Simulation summary

gaseous GeMe2Cl2 (name: dichlorodimethylgermane) was studied in ωB97M-V without VV10//ωB97X-D3(BJ) (remark: not checked against measurements), where its static isotropic electronic polarizability α_iso equals 12.4 Å3.

adsorbed CH2NH2 on Mo(111) was studied in r2SCAN+rVV10//rev-vdW-DF2 (remark: the same calculation in rev-vdW-DF2 missed its lab check), where its E_form (ref. CH4(g), NH3(g), H2(g)) equals 0.02 eV.

Within ωB97M-V without VV10//ωB97X-D3(BJ), gaseous SiPhCl2 (name: dichloro(phenyl)silicon) (remark: not checked against measurements) is found to have a static isotropic electronic polarizability α_iso of 19.1 Å3.

Within r2SCAN+rVV10, AlN (wurtzite), Ca content 8.33% and V content 4.17% of cation sites (zero external stress, random alloy modelled by one Al42Ca4V2N48 SQS) is found to have a Q_Bader(Al), mean of 2.50 e, a Q_Bader(Ca), mean of 1.43 e, a Q_Bader(V), mean of 2.00 e and a Q_Bader(N), mean of -2.38 e.

Within r2SCAN+rVV10, polar orthorhombic (Pca21) ZrO2 (coherent (nucleation-free) switching with polar-spacer role reversal, (001) film, +3% biaxial strain) (remark: this method missed its lab check; the path passes a structure below both polar states; real films switch at far lower fields) is found to have an intrinsic coercive field from max. dE/dP along the path, forward switching of 28.9 MV/cm and an intrinsic switching field from the maximum slope of the energy path, backward of 28.2 MV/cm.

The Ti-Ti pair (Ti on Al's site) in CuAl2 (I4/mcm) (θ phase structure, 96-site supercell, 5.04 Å apart, on lattice sites 4.74 Å apart, sharing 1 host neighbour) was studied in DFT-r2SCAN, where its change in total relaxation volume on association of the two defects equals 0.1 Å3, its max. displacement of a matrix atom equals 0.21 Å, its QTAIM atomic charge q(Ti) equals 1.12 e, its d_min(Ti-Cu) equals 2.66 Å and its distance of the titanium atom from its nominal lattice position equals 0.22 Å.

Pd5AgP (P4/mmm) was studied in TASK (remark: not checked against measurements), where its total Fermi surface area, summed over both spins equals 23.0 Å⁻², its Fermi velocity averaged over the Fermi surface equals 7.12 ×10⁵ m/s and its electronic density of states at the Fermi energy, N(E_F) equals 0.336 states/(eV atom).

Within LDA on r2SCAN+rVV10 geometries, a freestanding Hf0.5Zr0.5O2 membrane with (001) faces and 6 cation layers, derived from the polar oIII polymorph (Pca2_1) (c is the polar axis, cation planes alternate between Hf and Zr, top and bottom surfaces each gain 3 H2O per cell (26 Å²), face names follow the as-cut polarization) (remark: not checked against measurements; the film left that phase as it relaxed, and what it became depends on the search) is found to have a surface excess energy per unit area relative to the parent crystal and gaseous H2O at 0 K, averaged over both sides of -0.931 J m-2 and a formation energy relative to monoclinic P21/c bulk and gas-phase H2O at 0 K of -212.2 meV per cation.